Simulation summary

formula	symmetry	system	experiment	theory	remark	result
AlNO4	P3121, trigonal	-	-	r2SCAN	doubtful	mh* (harmonic average over directions) 6.830 m_e
Zn3MoN4	P21, monoclinic	-	-	PBEsol	-	mh* (harmonic average over directions) 0.761 m_e; energy per atom referenced to the Pmn21 atomic arrangement 147.1 meV per atom
YSc2Al3N6	Cm	-	-	AM05	doubtful	mh* (harmonic average over directions) 2.721 m_e
B1 AgCl	-	-	-	r2SCAN	-	mh* (harmonic average over directions) 0.709 m_e
Pb2BiTaO6	Pmm2, orthorhombic	-	-	LDA	doubtful	mh* (harmonic average over directions) 1.379 m_e
Ag3SCl	R3, rhombohedral	-	-	PBEsol	doubtful	mh* (harmonic average over directions) 2.469 m_e
SrCa3Zn2As4	Amm2, orthorhombic	-	-	r2SCAN	-	mh* (harmonic average over directions) 0.378 m_e
ZrPtS4	P2/m	+3% uniaxial strain along [010]	-	vdW-DF-C09	-	mh* (harmonic average over directions) 0.473 m_e
Al2SeS	-	nanosheet	-	r2SCAN	-	mh* (harmonic average over directions) 2.526 m_e
MgZn3O4	R3m, rhombohedral	-2% [1-100] uniaxial strain	-	PBEsol	doubtful: the differences between the cells may be largely numerical noise or rounding	mh* (harmonic average over directions) 0.558 m_e
InBAlN3	P3m1	-	-	r2SCAN	-	mh* (harmonic average over directions) 0.634 m_e
GeSi15	P3m1, trigonal	-	-	PBEsol	doubtful: the gap is so narrow that the bands may be inverted	mh* (harmonic average over directions) 0.248 m_e
Al3P2As	Pmm2	-	-	PBE	-	mh* (harmonic average over directions) 0.422 m_e
alpha-Si3N4	-	biaxially strained by -0.5% in the (11-20) plane	-	GFN1-xTB (tight binding)	doubtful	mh* (harmonic average over directions) 2.451 m_e
Cd4Zn2SSe5	P3m1, trigonal	biaxially strained by -1.5% in the (0001) plane	-	LDA	-	mh* (harmonic average over directions) 0.156 m_e
rh-In2O3	-	-	-	PW91	doubtful	mh* (harmonic average over directions) 1.689 m_e
Y2O3	P-421c, tetragonal	+2.4% biaxial strain in (110), no Poisson relaxation	-	TPSS	doubtful	mh* (harmonic average over directions) 3.486 m_e
GaAlO3	R3m	+1% biaxial strain in the (0001) plane	-	TPSS	-	mh* (harmonic average over directions) 0.734 m_e; strain energy 2.732 meV per atom; mean in-plane stress (negative in compression) 4.841 GPa
TiO2	P3221, trigonal	under uniaxial strain of +1.6% in the [1-100] direction, other dimensions fixed	unstrained TiO2 (anatase, I41/amd): hole mass 0.8 m_e (298 K)	GLLB-SC	doubtful	mh* (harmonic average over directions) 2.048 m_e
LaGeAlTiO6	F-43m, cubic	-	-	PBEsol	doubtful	mh* (harmonic average over directions) 1.202 m_e
AgCu7O4	P2/m, monoclinic	biaxially strained by +1.5% in the (010) plane	-	PBEsol	doubtful	mh* (harmonic average over directions) 0.885 m_e
LaYAl2O6	I-42m, tetragonal	at 1.5 GPa	-	SCAN	doubtful	mh* (harmonic average over directions) 1.129 m_e
YHF2	P4/mmm, tetragonal	-	-	PBEsol	doubtful	mh* (harmonic average over directions) 0.764 m_e
BaSrTi2O6	Pm	-	-	vdW-DF-C09	doubtful	mh* (harmonic average over directions) 1.129 m_e